ordered Ta₀.₅Nb₀.₅B (space group P2₁/m, No. 11) (P21/m configuration, 40% heteroatomic pairs) was studied in DFT-PBEsol, where its calculated band gap equals 0.00 eV.
Within PET-OMat-S (machine-learned potential), Sr2MgMoO6 (space group I4/m) (+1.2% uniaxial strain along [100]) is found to have an energy relative to the unstrained cell of 1.015 meV/atom and a uniaxial stress, positive in tension of 2.141 GPa.